Relaxed structures from a DFT study of Fe on In's site at the In core of the 90° Shockley partial in InP (F-43m)

They can include metastable forms and reference structures, such as a clean host or a free molecule. Learned potentials proposed many of the starting structures, and made any amorphous part.

The defect in the dipole's cell (FeIn287P288, charge +3, net moment 4 μB), relaxed in r2SCAN:
576
Lattice="20.4103 -20.5032 0.021 22.9027 20.5032 -0.0398 0 0 16.707" pbc="T T T"
P 21.228 -17.522 0.019
In 23.616 -16.652 0.031
P 16.281 -14.098 0.017
P 23.509 -14.096 0.017
In 18.699 -13.244 0.015
In 25.884 -13.192 0.01
P 11.414 -10.681 0.029
In 13.84 -9.821 0.007
P 28.3 -7.243 0
In 8.962 -6.373 0.024
In 30.703 -6.418 0.019
P 30.783 -3.855 0.005
P 37.701 -3.923 0.001
P 8.884 -3.799 0.031
In 3.973 -2.984 0.022
In 1.139 0.43 0.019
P 36.882 2.933 -0.002
P 7.938 2.989 0
In 39.298 3.846 -0.019
P 17.417 6.44 -0.008
P 24.589 6.424 -0.012
P 31.876 6.355 0.041
In 34.302 7.236 -0.002
In 19.823 7.283 -0.014
In 27.014 7.268 -0.002
P 12.652 9.805 -0.016
P 19.834 9.83 -0.001
P 27.052 9.83 -0.004
In 15.045 10.646 0.028
In 22.234 10.695 -0.011
In 29.473 10.683 0.012
P 22.186 13.252 -0.014
P 29.451 13.253 -0.006
In 17.398 14.035 -0.005
In 24.591 14.104 -0.016
P 24.468 16.661 -0.029
In 19.648 17.497 -0.027
P 3.581 -0.44 0.094
In 8.306 0.435 0.079
In 31.86 3.775 0.112
P 15.01 13.188 0.086
In 33.188 -3.08 0.287
P 33.937 -0.611 0.904
P 36.011 -0.626 1.746
In 12.662 -6.355 2.049
P 12.732 -3.762 1.972
In 15.236 -3 2.021
P 15.75 -0.451 2.02
P 30.038 -0.493 2
P 22.933 -0.431 2.018
In 18.214 0.438 2.04
In 25.38 0.452 1.971
In 11.515 0.669 1.968
In 9.042 7.324 2.042
P 17.634 -17.509 2.099
In 20.042 -16.649 2.109
P 19.914 -14.095 2.103
P 27.08 -14.054 2.084
In 15.027 -13.28 2.106
In 22.315 -13.238 2.104
P 15.034 -10.697 2.101
P 22.284 -10.682 2.091
P 29.443 -10.649 2.081
In 31.856 -9.879 2.083
In 10.207 -9.791 2.122
In 17.46 -9.836 2.091
In 24.679 -9.814 2.093
P 17.515 -7.263 2.078
P 24.717 -7.26 2.081
P 31.846 -7.347 2.089
P 10.222 -7.199 2.112
In 19.944 -6.418 2.078
In 27.114 -6.407 2.083
P 20.094 -3.853 2.065
P 27.22 -3.851 2.068
P 5.239 -3.815 2.12
In 36.519 -3.137 2.103
In 22.522 -2.974 2.061
In 29.62 -3.033 2.088
In 40.874 0.447 2.052
P 4.401 2.975 2.091
P 18.472 2.984 2.057
P 25.692 2.997 2.052
P 11.37 3.158 2.075
In 35.544 3.711 2.083
In 28.154 3.824 2.067
In 6.747 3.909 2.063
In 20.889 3.86 2.059
In 13.783 3.95 2.092
P 35.504 6.309 2.075
P 20.991 6.412 2.075
P 28.232 6.391 2.08
P 13.828 6.472 2.075
In 30.669 7.229 2.134
In 16.239 7.277 2.085
In 23.399 7.285 2.077
P 16.242 9.814 2.11
P 23.433 9.842 2.08
P 30.697 9.812 2.101
In 18.637 10.67 2.088
In 25.846 10.699 2.082
P 18.59 13.219 2.092
P 25.817 13.262 2.076
In 20.977 14.091 2.077
In 28.232 14.122 2.084
P 20.85 16.646 2.062
In 23.237 17.513 2.059
P 22.88 20.061 2.068
In 34.228 -6.527 2.221
In 7.656 -2.926 2.15
In 4.83 0.437 2.155
P 7.319 -0.371 2.282
P 33.028 2.883 2.251
P 34.168 -3.993 2.41
In 32.345 0.416 2.646
P 12.349 -0.484 4.04
In 28.815 0.43 4.034
In 37.097 0.427 3.996
P 16.425 -3.818 4.144
In 11.597 -2.987 4.128
In 18.9 -3.001 4.149
P 19.339 -0.458 4.13
P 26.421 -0.431 4.12
P 39.584 -0.435 4.066
In 21.786 0.443 4.123
In 14.708 0.492 4.134
P 14.938 3.017 4.141
P 22.059 2.991 4.147
In 39.294 3.833 4.139
In 24.49 3.861 4.142
P 10.24 6.551 4.142
In 19.648 17.529 4.138
P 21.241 -17.522 4.196
In 23.633 -16.657 4.204
P 16.277 -14.109 4.188
P 23.508 -14.106 4.192
In 18.694 -13.249 4.187
In 25.893 -13.239 4.19
P 11.415 -10.692 4.202
P 18.673 -10.686 4.179
P 25.853 -10.691 4.179
In 13.83 -9.796 4.183
In 21.086 -9.832 4.178
In 28.242 -9.849 4.175
P 21.135 -7.271 4.167
P 28.246 -7.313 4.172
P 13.859 -7.204 4.167
In 30.661 -6.584 4.185
In 16.309 -6.397 4.162
In 23.541 -6.401 4.167
In 9.02 -6.283 4.205
P 30.64 -4.063 4.161
P 37.712 -3.897 4.204
P 23.678 -3.843 4.154
P 9.047 -3.666 4.216
In 3.954 -2.989 4.199
In 26.085 -2.977 4.153
P 3.608 -0.438 4.215
In 1.179 0.434 4.174
P 29.344 2.948 4.18
P 36.854 2.968 4.153
P 7.862 3.102 4.182
In 17.344 3.872 4.15
In 10.198 4.039 4.195
P 31.871 6.346 4.246
P 17.407 6.414 4.171
P 24.601 6.421 4.159
In 34.304 7.221 4.169
In 12.647 7.323 4.162
In 19.811 7.27 4.163
In 27.026 7.277 4.164
P 12.643 9.849 4.17
P 19.83 9.819 4.173
P 27.071 9.846 4.167
In 15.054 10.634 4.206
In 22.228 10.688 4.169
In 29.494 10.716 4.18
P 22.182 13.243 4.165
P 29.501 13.301 4.168
In 17.401 14.053 4.186
In 24.585 14.098 4.162
P 24.456 16.655 4.151
In 31.844 3.767 4.334
P 15.031 13.166 4.262
In 32.925 -3.117 4.488
In 8.362 0.596 4.454
P 32.246 -0.63 5.126
In 10.856 0.667 5.756
P 30.165 -0.628 5.943
P 36.131 -0.5 6.14
P 17.521 -7.252 6.25
P 20.094 -3.848 6.239
In 29.581 -3.122 6.235
In 22.522 -2.974 6.242
P 15.759 -0.468 6.227
P 22.897 -0.428 6.24
In 18.224 0.435 6.226
In 40.84 0.433 6.157
In 25.323 0.464 6.233
P 18.471 2.983 6.244
P 25.666 3.006 6.244
P 11.415 3.108 6.209
In 13.785 3.936 6.197
In 20.891 3.856 6.241
In 28.114 3.853 6.24
P 13.834 6.462 6.238
In 23.401 7.275 6.248
P 25.806 13.243 6.25
P 20.846 16.658 6.23
In 23.235 17.524 6.237
P 22.881 20.076 6.21
P 17.61 -17.52 6.271
In 20.025 -16.663 6.28
P 19.903 -14.105 6.278
P 27.081 -14.055 6.295
In 15.071 -13.235 6.278
In 22.307 -13.25 6.279
P 15.052 -10.666 6.267
P 22.276 -10.692 6.269
P 29.445 -10.645 6.271
In 31.855 -9.863 6.291
In 10.21 -9.793 6.291
In 17.475 -9.82 6.266
In 24.671 -9.826 6.264
P 24.705 -7.273 6.257
P 31.848 -7.328 6.297
P 10.226 -7.199 6.29
In 19.949 -6.411 6.254
In 27.104 -6.437 6.261
In 12.663 -6.345 6.281
P 27.185 -3.886 6.252
P 5.212 -3.849 6.28
P 12.73 -3.745 6.301
In 7.619 -2.954 6.291
In 15.239 -3.015 6.271
In 36.513 -3.046 6.277
P 4.388 2.982 6.286
In 35.639 3.837 6.283
In 6.741 3.905 6.295
P 20.99 6.409 6.251
P 28.22 6.412 6.261
P 35.555 6.397 6.26
In 9.045 7.326 6.25
In 16.237 7.279 6.261
In 30.654 7.256 6.31
P 16.244 9.816 6.294
P 23.43 9.832 6.255
P 30.693 9.831 6.276
In 18.641 10.664 6.262
In 25.844 10.683 6.255
P 18.6 13.21 6.265
In 20.98 14.101 6.25
In 28.219 14.096 6.253
In 34.239 -6.518 6.365
P 7.077 -0.444 6.406
In 4.681 0.433 6.351
P 33.216 2.938 6.432
P 34.193 -3.977 6.483
In 33.847 0.464 6.82
P 10.849 -0.367 8.19
P 26.621 -0.426 8.242
In 29.117 0.439 8.183
In 37.372 0.402 8.174
P 21.136 -7.266 8.344
P 13.889 -7.244 8.346
In 23.544 -6.398 8.345
P 16.469 -3.844 8.342
P 23.688 -3.836 8.331
In 18.92 -2.995 8.333
In 26.096 -2.954 8.333
In 11.305 -2.926 8.325
P 39.765 -0.451 8.292
P 19.3 -0.449 8.343
In 21.729 0.444 8.327
In 15.064 0.654 8.341
P 22.05 2.989 8.333
P 29.378 2.978 8.306
P 14.914 3.138 8.331
In 39.297 3.846 8.334
In 17.361 3.908 8.338
In 24.477 3.87 8.333
In 10.258 3.955 8.302
P 17.417 6.441 8.349
P 24.588 6.423 8.343
P 10.249 6.482 8.325
In 12.654 7.271 8.34
In 19.823 7.283 8.343
P 12.652 9.803 8.344
P 27.051 9.83 8.35
In 22.234 10.694 8.344
P 22.185 13.251 8.34
P 29.451 13.252 8.348
In 17.398 14.035 8.349
In 24.59 14.103 8.338
P 24.466 16.66 8.325
In 19.648 17.497 8.327
P 21.226 -17.522 8.373
In 23.615 -16.652 8.387
P 16.281 -14.098 8.371
P 23.509 -14.096 8.371
In 18.699 -13.244 8.368
In 25.884 -13.193 8.367
P 11.413 -10.682 8.384
P 18.673 -10.681 8.357
P 25.871 -10.647 8.356
In 13.839 -9.822 8.363
In 21.087 -9.829 8.356
In 28.265 -9.791 8.354
P 28.3 -7.243 8.352
In 8.961 -6.373 8.381
In 16.328 -6.413 8.35
In 30.703 -6.419 8.372
P 30.783 -3.856 8.358
P 37.701 -3.923 8.354
P 8.883 -3.8 8.387
In 3.971 -2.985 8.377
In 1.133 0.43 8.375
In 8.308 0.429 8.448
P 36.882 2.932 8.351
P 7.94 2.984 8.356
P 31.875 6.354 8.395
In 34.302 7.235 8.352
In 27.014 7.267 8.353
P 19.834 9.83 8.353
In 15.045 10.646 8.384
In 29.472 10.682 8.367
P 15.009 13.188 8.44
P 3.572 -0.442 8.454
In 31.86 3.775 8.465
In 33.189 -3.08 8.641
P 33.938 -0.611 9.257
P 36.011 -0.626 10.099
P 12.734 -3.754 10.333
In 25.38 0.451 10.328
P 27.081 -14.058 10.439
P 22.283 -10.683 10.444
P 29.443 -10.65 10.435
In 31.855 -9.878 10.441
In 17.461 -9.841 10.448
In 24.679 -9.815 10.446
P 17.518 -7.27 10.442
P 24.717 -7.26 10.434
P 31.846 -7.346 10.443
In 19.945 -6.419 10.433
In 27.114 -6.407 10.436
In 12.662 -6.342 10.407
P 20.094 -3.855 10.424
P 27.221 -3.852 10.421
In 22.521 -2.976 10.417
In 29.621 -3.033 10.441
In 15.23 -2.943 10.392
P 30.04 -0.493 10.352
P 22.934 -0.434 10.383
In 18.124 0.436 10.428
In 40.871 0.447 10.406
In 11.569 0.649 10.382
P 4.403 2.976 10.446
P 18.459 2.979 10.425
P 25.691 2.996 10.408
P 11.389 3.145 10.434
In 35.544 3.711 10.437
In 28.153 3.824 10.422
In 6.753 3.903 10.42
In 20.873 3.855 10.419
P 35.504 6.309 10.428
P 13.835 6.448 10.437
P 20.988 6.408 10.43
P 28.232 6.391 10.434
In 9.043 7.323 10.399
In 16.237 7.274 10.447
In 23.395 7.282 10.432
P 23.432 9.84 10.434
In 18.636 10.668 10.444
In 25.845 10.697 10.436
P 18.589 13.218 10.446
P 25.816 13.26 10.43
In 20.976 14.09 10.431
In 28.231 14.121 10.439
P 20.849 16.645 10.416
In 23.236 17.512 10.413
P 22.876 20.06 10.424
P 17.633 -17.51 10.453
In 20.04 -16.649 10.463
P 19.913 -14.095 10.456
In 15.027 -13.281 10.46
In 22.315 -13.239 10.458
P 15.034 -10.699 10.456
In 10.207 -9.788 10.476
P 10.224 -7.197 10.467
P 5.237 -3.817 10.473
In 36.519 -3.137 10.457
In 7.654 -2.928 10.51
P 15.632 -0.391 10.526
In 4.827 0.437 10.511
In 13.812 3.915 10.507
In 30.669 7.229 10.488
P 16.242 9.812 10.464
P 30.698 9.812 10.455
In 34.228 -6.527 10.574
P 7.311 -0.375 10.641
P 33.028 2.883 10.604
P 34.168 -3.993 10.763
In 32.347 0.416 10.999
P 12.503 -0.486 12.411
P 39.582 -0.436 12.421
In 28.819 0.43 12.386
In 37.096 0.426 12.35
P 21.241 -17.522 12.549
P 16.276 -14.11 12.542
P 23.508 -14.106 12.546
In 18.695 -13.252 12.542
In 25.893 -13.24 12.542
P 18.675 -10.69 12.534
P 25.852 -10.692 12.532
In 13.83 -9.792 12.536
In 21.087 -9.834 12.532
In 28.241 -9.848 12.527
P 21.137 -7.274 12.52
P 28.245 -7.313 12.525
P 13.86 -7.203 12.52
In 30.66 -6.582 12.538
In 16.307 -6.385 12.517
In 23.542 -6.403 12.52
P 30.639 -4.061 12.515
P 16.419 -3.813 12.498
P 23.68 -3.846 12.507
In 18.889 -2.997 12.502
In 26.086 -2.979 12.506
In 11.603 -2.925 12.481
P 19.315 -0.455 12.485
P 26.427 -0.433 12.472
In 1.178 0.434 12.529
In 21.763 0.441 12.476
Fe 14.655 0.49 12.47
P 14.939 2.841 12.495
P 29.345 2.948 12.533
P 22.054 2.988 12.501
P 36.853 2.968 12.507
P 7.876 3.096 12.535
In 17.276 3.849 12.507
In 39.294 3.833 12.493
In 24.484 3.859 12.496
In 10.212 4.036 12.542
P 17.402 6.397 12.526
P 24.6 6.419 12.512
P 10.245 6.549 12.495
In 34.305 7.222 12.523
In 12.656 7.317 12.516
In 19.802 7.26 12.518
In 27.024 7.277 12.518
P 12.644 9.845 12.523
P 19.827 9.811 12.526
P 27.071 9.846 12.52
In 22.225 10.684 12.522
In 29.494 10.718 12.534
P 22.181 13.24 12.518
P 29.504 13.303 12.521
In 17.401 14.052 12.54
In 24.584 14.096 12.516
P 24.455 16.653 12.505
In 19.648 17.529 12.492
In 23.632 -16.658 12.557
P 11.416 -10.691 12.556
In 9.024 -6.273 12.559
P 37.711 -3.898 12.558
P 9.056 -3.658 12.568
In 3.954 -2.99 12.553
P 3.606 -0.44 12.57
P 31.872 6.346 12.6
In 15.054 10.633 12.56
P 15.031 13.166 12.615
In 31.845 3.767 12.687
In 32.926 -3.117 12.841
In 8.398 0.591 12.791
P 32.247 -0.629 13.479
In 10.928 0.657 14.059
P 30.166 -0.627 14.297
P 15.645 -0.376 14.41
P 36.131 -0.5 14.495
In 40.839 0.432 14.512
In 13.815 3.899 14.492
P 17.61 -17.52 14.625
In 20.026 -16.663 14.633
P 19.903 -14.107 14.632
P 27.081 -14.056 14.646
In 22.307 -13.25 14.633
In 15.071 -13.235 14.631
P 15.052 -10.666 14.619
P 22.276 -10.693 14.623
P 29.444 -10.643 14.623
In 31.855 -9.861 14.64
In 10.212 -9.789 14.643
In 17.475 -9.821 14.618
In 24.671 -9.826 14.618
P 17.524 -7.255 14.597
P 24.705 -7.273 14.611
P 31.847 -7.326 14.65
P 10.23 -7.195 14.642
In 19.95 -6.411 14.605
In 27.104 -6.437 14.615
In 12.666 -6.331 14.629
P 27.186 -3.886 14.606
P 5.215 -3.847 14.633
P 20.094 -3.85 14.586
P 12.739 -3.737 14.644
In 29.582 -3.121 14.588
In 7.624 -2.954 14.636
In 22.521 -2.976 14.593
In 36.513 -3.046 14.63
In 15.236 -2.929 14.598
P 22.902 -0.432 14.58
In 18.136 0.426 14.556
In 25.325 0.464 14.581
P 4.39 2.983 14.637
P 18.46 2.974 14.587
P 25.667 3.005 14.595
P 11.427 3.105 14.558
In 35.639 3.837 14.637
In 6.744 3.904 14.64
In 20.875 3.851 14.589
In 28.115 3.854 14.592
P 13.84 6.437 14.584
P 20.988 6.405 14.603
P 28.22 6.413 14.614
P 35.555 6.397 14.613
In 9.045 7.327 14.597
In 16.234 7.276 14.607
In 23.398 7.273 14.6
P 16.244 9.814 14.647
P 23.43 9.831 14.608
P 30.694 9.833 14.629
In 18.641 10.662 14.614
In 25.843 10.683 14.608
P 18.599 13.208 14.618
P 25.807 13.244 14.603
In 20.98 14.1 14.603
In 28.221 14.097 14.604
P 20.846 16.658 14.584
In 23.235 17.524 14.59
P 22.881 20.075 14.565
In 34.239 -6.517 14.719
P 7.094 -0.44 14.741
In 4.693 0.434 14.697
In 30.655 7.257 14.663
P 34.193 -3.977 14.837
P 33.216 2.938 14.786
In 33.847 0.464 15.174
P 10.846 -0.376 16.507
In 29.117 0.439 16.536
In 37.372 0.402 16.528
P 39.765 -0.451 16.646
P 19.309 -0.449 16.645
P 26.621 -0.425 16.593
In 15.058 0.649 16.585
In 10.255 3.962 16.632
P 18.674 -10.68 16.71
P 25.871 -10.646 16.709
In 21.087 -9.828 16.71
In 28.265 -9.79 16.706
P 21.136 -7.266 16.697
P 13.891 -7.244 16.693
In 16.327 -6.404 16.686
In 23.545 -6.398 16.699
P 16.466 -3.832 16.658
P 23.688 -3.836 16.683
In 18.921 -2.994 16.678
In 26.096 -2.954 16.686
In 11.309 -2.936 16.657
In 21.735 0.445 16.659
P 22.052 2.99 16.678
P 29.378 2.978 16.659
P 14.912 3.134 16.671
In 17.36 3.906 16.674
In 24.478 3.871 16.683
P 10.249 6.487 16.673
In 12.654 7.273 16.67
